Simulation summary

Within HSE, antimony at the nitrogen position in wurtzite aluminum nitride (space group P63mc) (charge -1, spin 1/2, about Cs symmetry, nucleus: Al with 4 N at 1.86 to 1.90 Å, 4.92 Å from the atom with the most spin, mean of 2 alike) (remark: the isotropic part lacks core polarization) is found to have a ²⁷Al Fermi contact coupling A_iso of 41.1 MHz and a ²⁷Al anisotropic hyperfine constant b (A∥ = a + 2b) of 1.55 MHz.